Formula  Space group  Functional  Result
Ni5Fe  C2/m, #12  r2SCAN  formation energy per atom -0.06 eV per atom
ordered FrI0.5Br0.5  R-3m, #166  r²SCAN shifted to the HSE06 gap+SOC  n(E ⊥ c) at 589 nm 1.73; refractive index at 589 nm for light polarized along c 1.74
Sc3BC3  Cmcm, #63  r2SCAN  average interband dielectric loss factor ε″ over the 800–2500 nm band 7.0
NbCo2B  P21/c  r2SCAN  11 component of the elastic stiffness tensor in Voigt notation 491 GPa; 12 component of the elastic stiffness tensor in Voigt notation 115 GPa; 13 component of the elastic stiffness tensor in Voigt notation 151 GPa; 22 component of the elastic stiffness tensor in Voigt notation 411 GPa; 23 component of the elastic stiffness tensor in Voigt notation 165 GPa; 33 component of the elastic stiffness tensor in Voigt notation 417 GPa
InLa9Ge3S21  R3, #146  r2SCAN  mn* parallel to the (001) plane 1.7 m₀; electron mass parallel to the c-axis 0.70 m₀
CdNi4Pr  F-43m, #216  r2SCAN  N(EF) 0.46 per eV per atom
C24H16N2  Cm, #8  r²SCAN+rVV10  11 component of the elastic stiffness tensor in Voigt notation 27.1 GPa; 12 component of the elastic stiffness tensor in Voigt notation 12.1 GPa; 13 component of the elastic stiffness tensor in Voigt notation 10.1 GPa; 22 component of the elastic stiffness tensor in Voigt notation 26.0 GPa; 23 component of the elastic stiffness tensor in Voigt notation 8.1 GPa; 33 component of the elastic stiffness tensor in Voigt notation 15.7 GPa
CuPtCaSi2  I-4m2, #119  r2SCAN  (ρλ)_max (worst transport axis) 12.2 ×10⁻¹⁶ Ω m²
CaIrSiO6  P-31c  r2SCAN  m*_DOS (electrons) 3.2 m₀; electron effective density of states (Nc) at 300 K 1.5e+20 cm⁻³; energy separation to the next conduction band of the same spin 0.00 eV; hole effective mass 4.5 m₀; hole density-of-states effective mass 4.4 m₀; valence-band effective DOS at 300 K 2.3e+20 cm⁻³
C20H14N6PdS4  P-1, #2  r²SCAN+rVV10  mean Bader atomic volume of palladium 18.7 Å3; mean Bader atomic volume of carbon 9.7 Å3; mean Bader atomic volume of nitrogen 18.7 Å3; mean Bader atomic volume of hydrogen 5.8 Å3; mean Bader atomic volume of sulfur 25.6 Å3
Y2Zr3Ni2  C2/m  r2SCAN  ε1 at 633 nm -1.0; imaginary dielectric function ε2(633 nm) 20
Ga2Pt2Ba3  Immm, #71  r2SCAN  volume 29.4 Å3/atom